Computed values

Compound  Symmetry  Functional  Result
SrBi2  P2_1/m, monoclinic  r2SCAN+rVV10  spin polarisation of the current, negative for the minority spin 0.00 %; root-mean-square Fermi velocity 5.05 10⁵ m/s; lowest plasma frequency of any direction 1.27 eV; resistivity times mean free path 59.2 10⁻¹⁶ Ω m²; resistivity times mean free path, along the best axis 40.9 10⁻¹⁶ Ω m²; resistivity times mean free path, along the worst axis 137.0 10⁻¹⁶ Ω m²
AgMg2AlS4  Pmn2_1, orthorhombic  r2SCAN+rVV10  net moment 0.0 μB per atom